Calculated properties

amorphous Ta53Si25Sr22 oxide by r2SCAN (remark: a learned potential made the glass) → static dielectric constant ε_0 12.680